DFT results

crystal & space group & functional & result \\
\hline
K₂PbHfO₄ & P-3m1, no. 164 & DFT-PBEsol & volumetric mass density 5.940 g/cm^3; mean NN distance 2.299 Å; a-axis lattice constant 3.464 Å; lattice parameter c 14.20 Å; mean bond length between the K site and its 2 nearest neighbours 2.525 Å \\
RuNi₃Si₄ & R3, no. 146 & DFT-PBE & volumetric mass density 6.782 g/cm^3; mean NN distance 2.385 Å; a-axis lattice constant 6.432 Å; lattice parameter c 7.985 Å; mean bond length between the Ru site and its 7 nearest neighbours 2.470 Å \\